Calculated properties

compound  system  theory  remark  result
amorphous InGaZnO4 of low density (5.53 g/cm³)  O atom (bonded to 1 In and 2 Ga at 1.84 to 2.18 Å) (the higher in coupling of 2 such), defect-free, quenched sample 4  DFT (r2SCAN)  such values missed their lab check; a learned potential made the glass  ¹⁷O quadrupole coupling C_Q (eQV_zz/h) 5.74 MHz; quadrupolar asymmetry parameter η_Q 0.35
amorphous gallium-zinc oxide (5:1 Ga:Zn)  O atom (bonded to 3 Ga at 1.81 to 2.01 Å), sample 1, generated by quenching, no defect introduced  LAK on r2SCAN geometries  such values missed their lab check; a learned potential made the glass  ¹⁷O quadrupole coupling C_Q (eQV_zz/h) 5.41 MHz
amorphous indium-zinc oxide (1:1 In:Zn)  O atom (bonded to 3 In and 1 Zn at 1.93 to 2.27 Å), sample 3, generated by quenching, no defect introduced  r2SCAN with semicore states  such values missed their lab check; a learned potential made the glass  ¹⁷O quadrupole coupling C_Q (eQV_zz/h) 2.08 MHz
non-crystalline In–Ga–Zn oxide with [In]:[Ga]:[Zn] = 3:2:1  O atom (bonded to 2 In, 1 Ga and 1 Zn; 2.60 Å from the defect) at an O vacancy (charge +2; the missing O was bonded to 2 In and 2 Ga; nearest metals In at 2.2 Å, Ga at 2.2 Å, Ga at 2.3 Å, In at 2.4 Å and In at 3.0 Å)  LAK on r2SCAN geometries  such values missed their lab check; a learned potential made the glass; includes a lasting rearrangement of the glass  ¹⁷O quadrupole coupling C_Q (eQV_zz/h) -2.06 MHz
non-crystalline In–Ga–Zn oxide with [In]:[Ga]:[Zn] = 1:1:2  O atom (bonded to 1 Ga and 3 Zn; 3.98 Å from the defect) at an O vacancy holding one H (charge -1; as H on metal; the missing O was bonded to 1 Ga and 2 Zn; nearest metals Ga at 1.8 Å, Zn at 2.0 Å, Zn at 2.6 Å, Zn at 3.2 Å and Zn at 3.7 Å)  HSE06 on r2SCAN geometries  such values missed their lab check; a learned potential made the glass; it may ionize in a larger cell; metals trap two of the electrons, and in HSE06 such forms are almost never as stable as charge +1; includes a lasting rearrangement of the glass  ¹⁷O quadrupole coupling C_Q (eQV_zz/h) -3.39 MHz
non-crystalline In–Ga–Zn oxide with [In]:[Ga]:[Zn] = 2:1:2  O atom (bonded to 3 Zn; 3.92 Å from the defect) at interstitial H (charge -1; as a hydroxyl; nearest metals Zn at 2.3 Å, Zn at 2.4 Å, In at 2.5 Å, In at 2.7 Å and In at 3.3 Å)  DFT (r2SCAN)  such values missed their lab check; a learned potential made the glass; metals trap two of the electrons, and in HSE06 such forms are almost never as stable as charge +1; includes a lasting rearrangement of the glass  ¹⁷O quadrupole coupling C_Q (eQV_zz/h) 3.88 MHz; quadrupolar asymmetry parameter η_Q 0.89
amorphous Ga2O3  O atom (bonded to 3 Ga at 1.84 to 1.94 Å) (the higher in coupling of 2 such), sample 4, generated by quenching, no defect introduced  LAK on r2SCAN geometries  such values missed their lab check; a learned potential made the glass  ¹⁷O quadrupole coupling C_Q (eQV_zz/h) 5.34 MHz
non-crystalline In–Ga–Zn oxide with [In]:[Ga]:[Zn] = 2:3:1  O atom (bonded to 4 In; 2.33 Å from the defect) at an O vacancy holding two H (charge 0; as two H on metals; the missing O was bonded to 2 In, 1 Ga and 1 Zn; nearest metals In at 1.8 Å, Ga at 2.1 Å, Zn at 2.4 Å, In at 2.4 Å and In at 3.4 Å)  HSE06 on r2SCAN geometries  such values missed their lab check; a learned potential made the glass  ¹⁷O quadrupole coupling C_Q (eQV_zz/h) 4.17 MHz
non-crystalline In–Ga–Zn oxide with [In]:[Ga]:[Zn] = 5:1:3  O atom (bonded to 1 Ga and 2 Zn; 1.67 Å from the defect) at interstitial H (charge -1; as a hydroxyl; nearest metals Ga at 2.4 Å, Ga at 2.5 Å, In at 2.6 Å, Zn at 3.0 Å and In at 3.1 Å)  DFT (r2SCAN)  such values missed their lab check; a learned potential made the glass; it may ionize in a larger cell; metals trap two of the electrons, and in HSE06 such forms are almost never as stable as charge +1; includes a lasting rearrangement of the glass  ¹⁷O quadrupole coupling C_Q (eQV_zz/h) -2.98 MHz; quadrupolar asymmetry parameter η_Q 0.34
non-crystalline In–Ga–Zn oxide with [In]:[Ga]:[Zn] = 4:1:1  O atom (bonded to 4 In; 2.89 Å from the defect) at an O vacancy holding two H (charge 0; as two H on metals; the missing O was bonded to 3 In and 1 Zn; nearest metals In at 2.1 Å, In at 2.1 Å, In at 2.1 Å, In at 3.3 Å and In at 3.8 Å)  LAK on r2SCAN geometries  such values missed their lab check; a learned potential made the glass; includes a lasting rearrangement of the glass  ¹⁷O quadrupole coupling C_Q (eQV_zz/h) 1.76 MHz
non-crystalline In–Ga–Zn oxide with [In]:[Ga]:[Zn] = 2:1:1  O atom (bonded to 2 In and 2 Zn at 1.94 to 2.10 Å), sample 4, generated by quenching, no defect introduced  LAK on r2SCAN geometries  such values missed their lab check; a learned potential made the glass  ¹⁷O quadrupole coupling C_Q (eQV_zz/h) 1.51 MHz
non-crystalline In–Ga–Zn oxide with [In]:[Ga]:[Zn] = 1:3:2  O atom (bonded to 1 In, 1 Ga and 1 Zn; 2.92 Å from the defect) at an O vacancy holding one H (charge +1; as H on metal; the missing O was bonded to 2 In, 1 Ga and 1 Zn; nearest metals Ga at 1.7 Å, In at 2.1 Å, In at 2.6 Å, Zn at 2.6 Å and Ga at 3.7 Å)  DFT (r2SCAN)  such values missed their lab check; a learned potential made the glass  ¹⁷O quadrupole coupling C_Q (eQV_zz/h) 4.88 MHz; quadrupolar asymmetry parameter η_Q 0.61